r2SCAN meta-GGA run on RuNiAgAl2 (space group I4mm) finished: lattice constant a = 2.985 Å, lattice constant c = 15.25 Å, density = 7.861 g/cm³, mean distance to the nearest neighbour = 2.542 Å, shortest distance from Ru to its first shell of neighbours = 2.512 Å, longest distance from Ru to its first shell of neighbours = 3.118 Å